Calculated properties

Formula; Space group; Theory; Result
intermetallic Pd2InSn; Imma, No. 74; DFT (r2SCAN); "unscreened Drude plasma energy 5.33 eV; lowest unscreened intraband plasma energy over electric-field directions 5.24 eV; first (lowest) plasmon energy 11.08 eV; −ε1/ε2 at 633 nm 0.11; solar absorptance αs (opaque) 36 %; fraction of daylight transmitted by a 10-nm-thick film 21 %"
molybdenum iridium germanide MoIr2Ge3; Pmc21, No. 26; DFT (r2SCAN); "unscreened Drude plasma energy 2.97 eV; lowest unscreened intraband plasma energy over electric-field directions 1.96 eV; first (lowest) plasmon energy 21.37 eV; solar absorptance αs (opaque) 49 %; fraction of daylight transmitted by a 10-nm-thick film 29 %; bandwidth of hyperbolic dispersion 0.00 eV"